Simulation summary

amorphous Ti87Ta8Ge5 oxide; r2SCAN (remark: a learned potential made the glass); static dielectric constant: 28.1